First-principles data

Within r2SCAN+U, monoclinic HgMn(SeO4)2 [C2/m] is found to have an n-type DOS effective mass of 0.47 m_e, a conduction band effective density of states Nc at 300 K of 8.1e+18 cm^-3, an E(next same-spin CB) − E(lowest CB) of 1.36 eV, a hole effective mass mp* of 2.4 m_e, a m*_DOS,h of 2.6 m_e and a valence-band effective DOS at 300 K of 1.1e+20 cm^-3.
Sr4PbCeO8 [P2/m] was studied in r2SCAN, where its n-type DOS effective mass equals 1.0 m_e, its conduction band effective density of states Nc at 300 K equals 2.7e+19 cm^-3, its energy separation to the next conduction band equals 0.44 eV, its hole effective mass mp* equals 6.4 m_e, its m*_DOS,h equals 5.9 m_e and its valence-band effective DOS at 300 K equals 3.6e+20 cm^-3.
Within r2SCAN, tetragonal VBO4 [I-4] is found to have an n-type DOS effective mass of 5.1 m_e, a conduction band effective density of states Nc at 300 K of 2.9e+20 cm^-3, an energy separation to the next conduction band of 0.35 eV, a hole effective mass mp* of 3.5 m_e, a m*_DOS,h of 7.5 m_e and a valence-band effective DOS at 300 K of 5.2e+20 cm^-3.
K3TiS3 [C2/m] was studied in r2SCAN+rVV10, where its n-type DOS effective mass equals 1.6 m_e, its conduction band effective density of states Nc at 300 K equals 5.3e+19 cm^-3, its energy separation to the next conduction band equals 0.00 eV, its hole effective mass mp* equals 6.9 m_e, its m*_DOS,h equals 8.1 m_e and its valence-band effective DOS at 300 K equals 5.8e+20 cm^-3.
K5LiO2S [P4/mmm] was studied in r2SCAN+rVV10, where its n-type DOS effective mass equals 0.51 m_e, its conduction band effective density of states Nc at 300 K equals 9.3e+18 cm^-3, its energy separation to the next conduction band equals 2.26 eV, its hole effective mass mp* equals 3.7 m_e, its m*_DOS,h equals 9.8 m_e and its valence-band effective DOS at 300 K equals 7.7e+20 cm^-3.
Within r2SCAN+U+rVV10, monoclinic C5H6MnN2O6 [P21/c] is found to have an n-type DOS effective mass of 12 m_e, a conduction band effective density of states Nc at 300 K of 1e+21 cm^-3, an E(next same-spin CB) − E(lowest CB) of 0.00 eV, a hole effective mass mp* of 13 m_e, a m*_DOS,h of 9.2 m_e and a valence-band effective DOS at 300 K of 7e+20 cm^-3.
Within r2SCAN, orthorhombic Na3P11 [Pbcn] is found to have an n-type DOS effective mass of 2.1 m_e, a conduction band effective density of states Nc at 300 K of 7.8e+19 cm^-3, an energy separation to the next conduction band of 0.00 eV, a hole effective mass mp* of 4.6 m_e, a m*_DOS,h of 5.1 m_e and a valence-band effective DOS at 300 K of 2.9e+20 cm^-3.
monoclinic SnSi2Te6 [C2/c] was studied in r2SCAN+rVV10, where its n-type DOS effective mass equals 0.78 m_e, its conduction band effective density of states Nc at 300 K equals 1.7e+19 cm^-3, its energy separation to the next conduction band equals 0.15 eV, its hole effective mass mp* equals 0.36 m_e, its m*_DOS,h equals 0.78 m_e and its valence-band effective DOS at 300 K equals 1.7e+19 cm^-3.
Within r2SCAN, rhombohedral Ra3Y4O9 [R32] is found to have an n-type DOS effective mass of 0.44 m_e, a conduction band effective density of states Nc at 300 K of 7.2e+18 cm^-3, an energy separation to the next conduction band of 1.25 eV, a hole effective mass mp* of 4.3 m_e, a m*_DOS,h of 4.3 m_e and a valence-band effective DOS at 300 K of 2.2e+20 cm^-3.
Within r2SCAN+U, triclinic SrCa7Mn6Cr2O23 [P1] is found to have an n-type DOS effective mass of 2.1 m_e, a conduction band effective density of states Nc at 300 K of 7.5e+19 cm^-3, an E(next same-spin CB) − E(lowest CB) of 0.04 eV, an energy of the opposite-spin conduction band minimum above the CBM of 0.09 eV, a hole effective mass mp* of 10 m_e and a m*_DOS,h of 8.6 m_e.
BaCa2MgSe4 [Cmcm] was studied in r2SCAN+rVV10, where its n-type DOS effective mass equals 0.48 m_e, its conduction band effective density of states Nc at 300 K equals 8.3e+18 cm^-3, its energy separation to the next conduction band equals 0.28 eV, its hole effective mass mp* equals 0.80 m_e, its m*_DOS,h equals 1.1 m_e and its valence-band effective DOS at 300 K equals 2.9e+19 cm^-3.
Within r2SCAN+rVV10, monoclinic C17H10F5FeNO [P21] is found to have an n-type DOS effective mass of 9.1 m_e, a conduction band effective density of states Nc at 300 K of 6.9e+20 cm^-3, an energy separation to the next conduction band of 0.00 eV, a m*_DOS,h of 32 m_e, a valence-band effective DOS at 300 K of 4.6e+21 cm^-3 and an E(VB) − E(VB−1) of 0.00 eV.
cubic Ca6Sn2NCl [Fm-3m] was studied in r2SCAN+rVV10, where its n-type DOS effective mass equals 0.32 m_e, its conduction band effective density of states Nc at 300 K equals 4.5e+18 cm^-3, its energy separation to the next conduction band equals 0.00 eV, its hole effective mass mp* equals 0.099 m_e, its m*_DOS,h equals 0.31 m_e and its valence-band effective DOS at 300 K equals 4.2e+18 cm^-3.
LiRhF6 [R-3] was studied in r2SCAN, where its n-type DOS effective mass equals 14 m_e, its conduction band effective density of states Nc at 300 K equals 1.4e+21 cm^-3, its E(next same-spin CB) − E(lowest CB) equals 0.00 eV, its hole effective mass mp* equals 30 m_e, its m*_DOS,h equals 22 m_e and its valence-band effective DOS at 300 K equals 2.6e+21 cm^-3.
Within r2SCAN+U+rVV10, monoclinic Cs2AgVCl6 [C2/m] is found to have an n-type DOS effective mass of 12 m_e, a conduction band effective density of states Nc at 300 K of 1e+21 cm^-3, an E(next same-spin CB) − E(lowest CB) of 1.23 eV, a hole effective mass mp* of 13 m_e, a m*_DOS,h of 10 m_e and a valence-band effective DOS at 300 K of 8.2e+20 cm^-3.
Within r2SCAN+rVV10, monoclinic Sr3CaPa2P6 [C2/m] is found to have an n-type DOS effective mass of 0.88 m_e, a conduction band effective density of states Nc at 300 K of 2.1e+19 cm^-3, an energy separation to the next conduction band of 0.22 eV, a hole effective mass mp* of 2.1 m_e, a m*_DOS,h of 4.0 m_e and a valence-band effective DOS at 300 K of 2e+20 cm^-3.